Crystal  System  Functional  Remark  Result
Si<sub>27</sub>C<sub>18</sub>O<sub>45</sub>H<sub>54</sub> model of organosilicate glass (SiCOH) with a methyl-to-silicon ratio of 2:3  reaction Si-CH3 + HF → Si-F + CH4 of one molecule with one Si-CH3 bond, for one representative 1.83 Å Si–C bond, attacked Si coordinated by 3 O and 1 C, leaving C by 3 H and 1 Si, at 108°, 111° and 113° to the breaking bond  r2SCAN+rVV10  this method missed its lab check on reaction energies; the glass is a bond-switching model  Gibbs energy of reaction Δ<sub>r</sub>G (25 °C, by-product as a free gas, all partial pressures 1 bar) -1.58 eV; Gibbs energy of reaction Δ<sub>r</sub>G (400 °C, by-product as a free gas, all partial pressures 1 bar) -1.55 eV; Gibbs energy of reaction Δ<sub>r</sub>G (900 °C, by-product as a free gas, all partial pressures 1 bar) -1.48 eV
organosilicate glass (SiCOH) with one methyl group to each Si (modelled as Si22C22O33H66)  reaction Si-O + NH3 → Si-NH2 + H-O of one molecule with one Si-O bond, at one 1.63 Å bond picked as typical, with the attacked Si bonded to 3 O and 1 C, and the leaving O to 2 Si at an angle of 133° to the bond  r2SCAN+rVV10  this method missed its lab check on reaction energies; the glass is a bond-switching model  ΔG<sub>r</sub> (T = 25 °C, p<sub>i</sub> = 1 bar for every gas) 1.08 eV; ΔG<sub>r</sub> (T = 400 °C, p<sub>i</sub> = 1 bar for every gas) 1.66 eV; ΔG<sub>r</sub> (T = 900 °C, p<sub>i</sub> = 1 bar for every gas) 2.37 eV
hydrogenated amorphous silicon carbon nitride (SiCN:H) with 39 at.% H (model composition Si<sub>36</sub>N<sub>22</sub>C<sub>28</sub>H<sub>54</sub>)  reaction Si-H + H2 → Si-H + H2 of one molecule with one Si-H bond, attack at Si with 1 H, 1 N and 2 C nearest neighbors, breaking a typical 1.48 Å bond to H, itself attached to 1 Si  r2SCAN+rVV10  this method missed its lab check on reaction energies; the glass is a bond-switching model; an exchange, so it measures only a rearrangement of the glass  Gibbs energy of reaction Δ<sub>r</sub>G (25 °C, by-product as a free gas, all partial pressures 1 bar) 0.00 eV; Gibbs energy of reaction Δ<sub>r</sub>G (400 °C, by-product as a free gas, all partial pressures 1 bar) 0.00 eV; Gibbs energy of reaction Δ<sub>r</sub>G (900 °C, by-product as a free gas, all partial pressures 1 bar) 0.00 eV